DFT results

compound & theory & remark & result \\
\hline
the reaction NH2NH* → NHNH* + H* on Ru(10-15) & harmonic transition-state theory on r2SCAN+rVV10//rev-vdW-DF2 & the same calculation in rev-vdW-DF2 missed its lab check on barriers & log10(k_f/s⁻¹) at 200 °C 6.7; log10(k_f/s⁻¹) at 300 °C 7.9; log10(k_f/s⁻¹) at 400 °C 8.7; log10(k_rev/s⁻¹) at 300 °C, per site at unit coverages 1.2 \\
the reaction Co(CO)(NO)* → Co(CO)* + NO* on Si-terminated CoSi2(111) & harmonic transition-state theory on optB88-vdW//rev-vdW-DF2 & the same calculation in rev-vdW-DF2 missed its lab check on barriers; the saddle has no imaginary mode on a rigid slab & log10(k_f/s⁻¹) at 200 °C 7.1; log10(k_f/s⁻¹) at 300 °C 8.2; log10(k_f/s⁻¹) at 400 °C 9.0; log10(k_rev/s⁻¹) at 300 °C, per site at unit coverages 7.1 \\
the reaction W(CH3)Cl5* + H* → WCl5* + CH4* on W(110) & harmonic transition-state theory on r2SCAN+rVV10//rev-vdW-DF2 & the same calculation in rev-vdW-DF2 missed its lab check on barriers; the path may rise further; the barrier may be far too high, as the path may not begin at the reactant's lowest pose; only an estimate, as no saddle converged & log₁₀(k_1/s⁻¹), forward step, per site with θ = 1 for each adsorbed reactant, T = 200 °C 10.1; log₁₀(k_1/s⁻¹), forward step, per site with θ = 1 for each adsorbed reactant, T = 300 °C 10.7; log₁₀(k_1/s⁻¹), forward step, per site with θ = 1 for each adsorbed reactant, T = 400 °C 11.1; log10(k_rev/s⁻¹) at 300 °C, per site at unit coverages -12.5 \\
bond scission of adsorbed CH₃C(O)CHC(CH₂)O that gives CH₃CCHC(CH₂)O* and O* on molybdenum (321) & harmonic transition-state theory on rev-vdW-DF2 & this method missed its lab check on barriers & log10(k_f/s⁻¹) at 200 °C 6.5; log10(k_f/s⁻¹) at 300 °C 7.6; log10(k_f/s⁻¹) at 400 °C 8.4; log10(k_rev/s⁻¹) at 300 °C, per site at unit coverages -4.2 \\
bond scission of adsorbed CH₃CH₂CH₂ that gives CH₃CH₂CH* and H* on rhodium (111) & harmonic transition-state theory on r2SCAN+rVV10//rev-vdW-DF2 & the same calculation in rev-vdW-DF2 missed its lab check on barriers; the slab's lower magnetic state isn't used & log10(k_f/s⁻¹) at 200 °C 11.2; log10(k_f/s⁻¹) at 300 °C 11.6; log10(k_f/s⁻¹) at 400 °C 11.8; log10(k_rev/s⁻¹) at 300 °C, per site at unit coverages 6.7 \\
dissociation of adsorbed SiO into adsorbed O and Si on Al/Co-terminated CoAl(110) & harmonic transition-state theory on rev-vdW-DF2 & this method missed its lab check on barriers & log10(k_f/s⁻¹) at 200 °C 8.7; log10(k_f/s⁻¹) at 300 °C 9.4; log10(k_f/s⁻¹) at 400 °C 9.9; log10(k_rev/s⁻¹) at 300 °C, per site at unit coverages 9.3; log10 of the reactive sticking coefficient at 300 °C 0.0 \\
Ti(HBr)NBr₂(ads) → TiNBr₂(ads) + HBr(ads) on mixed-terminated (N/Ti) TiN(100) & harmonic transition-state theory on rev-vdW-DF2 & this method missed its lab check on barriers; a bond is so stretched that an adsorbate may be little more than its pieces; freeing the products takes more than this barrier; a reactant or product has no intact minimum & log10(k_f/s⁻¹) at 200 °C 11.9; log10(k_f/s⁻¹) at 300 °C 12.0; log10(k_f/s⁻¹) at 400 °C 12.1 \\
reaction C2H4* → 2 CH2* on N-terminated ε-TaN(10-11) & harmonic transition-state theory on RPBE//rev-vdW-DF2 & - & log10(k_f/s⁻¹) at 200 °C -3.9; log10(k_f/s⁻¹) at 300 °C -0.9; log10(k_f/s⁻¹) at 400 °C 1.2; log10(k_rev/s⁻¹) at 300 °C, per site at unit coverages -4.1; log10 of the reactive sticking coefficient at 300 °C -6.5 \\
reaction NbH(Cp)* → NbH* + (Cp)* on Si-terminated NbSi2(10-12) & harmonic transition-state theory on rev-vdW-DF2 & this method missed its lab check on barriers; no saddle, and the path may rise further & log10(k_f/s⁻¹) at 200 °C -14.2; log10(k_f/s⁻¹) at 300 °C -9.5; log10(k_f/s⁻¹) at 400 °C -6.2 \\
fluorine loss from adsorbed SiHF₂ (SiHF₂* → SiHF* + F*) on the Mo/Si-terminated (110) slab of tetragonal MoSi₂ & harmonic transition-state theory on RPBE//rev-vdW-DF2 & - & log10(k_f/s⁻¹) at 200 °C 6.0; log10(k_f/s⁻¹) at 300 °C 7.3; log10(k_f/s⁻¹) at 400 °C 8.2; log10(k_rev/s⁻¹) at 300 °C, per site at unit coverages 10.3 \\
splitting of chemisorbed SiHI₃ into adsorbed SiHI₂ and an iodine adatom on Si-terminated NiSi₂(111) & harmonic transition-state theory on rev-vdW-DF2 & this method missed its lab check on barriers; the saddle is mainly another motion than the bond's breaking & log10(k_f/s⁻¹) at 200 °C 9.9; log10(k_f/s⁻¹) at 300 °C 10.4; log10(k_f/s⁻¹) at 400 °C 10.8; log10(k_rev/s⁻¹) at 300 °C, per site at unit coverages 0.1; log10 of the reactive sticking coefficient at 300 °C -1.3 \\
the reaction Mo(NH2)(CO)* → Mo(CO)* + NH2* on Mo/N-terminated β-Mo2N(001) & harmonic transition-state theory on optB88-vdW//rev-vdW-DF2 & the same calculation in rev-vdW-DF2 missed its lab check on barriers & log10(k_f/s⁻¹) at 200 °C 2.1; log10(k_f/s⁻¹) at 300 °C 4.0; log10(k_f/s⁻¹) at 400 °C 5.4; log10(k_rev/s⁻¹) at 300 °C, per site at unit coverages 10.0 \\